Calculated properties

When Cu₂Fe (space group Fmmm) ((001)-plane biaxial strain: -0.75%) is calculated with GGA-PBEsol (remark: not the ground state), the theoretical E_gap is 0.0 eV. When Ni₂Si₂TiZr (space group P4̄m2) (cell parameters taken from ZrTiPt₂Si₂) is calculated with WC (remark: doubtful), the electron effective mass m* is 0.83 m_0. When F₆HgRb₂ (space group Fm3̄m) is calculated with PET-MAD-S 1.6 (machine-learned potential), the lowest zone-center optical phonon frequency (negative if imaginary) is 74.47 cm-1. We ran LDA on Br₆CaK₂Pb (space group Fm3̄m) and found that its theoretical minimum direct band gap is 3.480 eV. We ran GGA-PBEsol on Co3Cu3Sn2 (space group Pmmm) (+2% uniaxial strain along [010], other dimensions held) and found that its net spin moment is 0.2 μ_B/atom. We ran MS0 on Al₂CrNi (space group P4/mmm) and found that its DOS within ~0.2 eV of E_F is 0.386 states/eV per atom, its average Fermi velocity is 5.028 10⁵ m/s, its spin polarization around the Fermi energy is -31.45 % and its maximum local spin moment is 2.370 μ_B. We ran WC on zinc-blende SnC (space group F-43m) and found that its atomic volume is 16 Å³/atom. We ran r²SCAN on Cr₃Cu (space group Cmmm) and found that its atomic volume is 11 Å³/atom. When Y3GaO6 (space group Cmc21) is calculated with HSE06, the electron effective mass m* is 0.46 m_0. When Ba2Ca2Zn2AsPBi2 (space group Cm) (at 4.5 GPa) is calculated with GGA-PBEsol, the atomic volume is 26 Å³/atom. When As₂Ga₃Sb (space group I4̄m2) is calculated with PBEsol+D3, the lowest zone-center optical phonon frequency (negative if imaginary) is 55.37 cm-1. We ran MEAM (force field) on Fe₅MnNi₂ (space group I4/mmm) and found that its polycrystalline shear modulus in the Voigt-Reuss-Hill approximation is 63.60 GPa, its polycrystalline Young's modulus (Hill) is 169.7 GPa, its c11 is 209.5 GPa, its c12 is 156.1 GPa, its c13 is 150.5 GPa and its c33 is 199.5 GPa. When C₂Ge₂Sn (space group Imm2) is calculated with MS0 (remark: doubtful: it includes the strain energy of another functional's geometry), the ΔE_f is 1.2 eV per atom. When Al₂PtTi (space group P4/mmm) is calculated with r2SCAN+rVV10 (remark: doubtful: it includes the strain energy of another functional's geometry), the ΔE_f is -0.8 eV per atom. We ran PBEsol+U+SOC on As₂PdSc (space group P4/nmm) and found that its DOS within ~0.2 eV of E_F is 0.678 states/eV per atom. When C₇Si₂Ti₂W₃ (space group R3m) (+1% axial strain in the [0001] direction) is calculated with GGA-PBEsol, the atomic volume is 12 Å³/atom. When Cd₃Se₅Sn₃Te (space group C2/m) (cell parameters taken from Pb₃Sn₃Se₅Te) is calculated with GGA-PBEsol (remark: doubtful: this method may have relaxed the cell to another structure than the given one), the DOS within ~0.4 eV of E_F is 0.218 states/eV per atom. When Al₄As₃CdSbSe (space group Pm) ((100)-plane biaxial strain: +1.5%) is calculated with HSE06, the electron effective mass m* is 0.12 m_0. We ran GGA-PBEsol on Ga₄Nb₃O₁₆Ta (space group C2) (-2.4% axial strain in the [001] direction) (remark: doubtful) and found that its m_h* (harmonic average over directions) is 1.616 m_0. When Hf₃Ti₃V₂ (space group Immm) is calculated with GGA-PBEsol, the atomic volume is 17 Å³/atom. When BiP₄Sb₃Se₄ (space group P1) is calculated with r2SCAN+D3(BJ), the lowest zone-center optical phonon frequency (negative if imaginary) is 29.13 cm-1. We ran HSE06 on PtS₈SnTi₂ (space group P3m1) ((0001)-plane biaxial strain: -2.4%) and found that its theoretical E_gap is 0.8 eV. When F₃Ga₂ (space group C2/m) is calculated with DSH, the theoretical minimum direct band gap is 4.289 eV and the 50th-percentile optical transition energy is 7.323 eV. We ran DD-r2SCANH on CuC6F5 (space group Cmcm) and found that its theoretical E_gap is 5.3 eV. We ran r²SCAN on B5AlN4As2 (space group R3) and found that its atomic volume is 10 Å³/atom. We ran GGA-PBEsol on HgMn2GeO6 (space group R3) and found that its theoretical E_gap is 0.3 eV. We ran PET-OMat-S (machine-learned potential) on C₄Cr₂MoTa (space group Cm) and found that its polycrystalline transverse sound velocity is 4.760 km s⁻¹ and its elastic Debye temperature θ_D is 737.2 K. We ran GGA-PBEsol on NiSi (space group Pmmn) and found that its DOS within ~0.2 eV of E_F is 0.278 states/eV per atom and its average Fermi velocity is 5.918 10⁵ m/s. When Ga₈P₇Sb (space group I4̄2m) ((001)-plane biaxial strain: -0.8%) is calculated with WC, the theoretical E_gap is 1.1 eV. When BaO₆Sn₂Zr (space group P4mm) is calculated with PBEsol+U, the electron effective mass m* is 0.54 m_0. We ran GGA-PBEsol on Ag₂S₃SeSiSr (space group P1) and found that its m_h* (harmonic average over directions) is 0.350 m_0. We ran GGA-PBEsol on Sc4P3S (space group Cmmm) (+0.8% biaxial strain in the (100) plane) and found that its atomic volume is 18 Å³/atom.